Computed values

CdTe₅ [P2/m, #10] | DFT-HSE06 | volume: 31 Å³/atom
CaYPdAg [F4̄3m, #216] | TPSS | volume: 23 Å³/atom
TiNiCu2 [P4/nmm] | MACE-MPA-0 (machine-learned potential) | volume: 13 Å³/atom
ScGaAl₂N₄ [Pm, #6], -1% biaxial strain in the (100) plane | DFT-r2SCAN | volume: 11 Å³/atom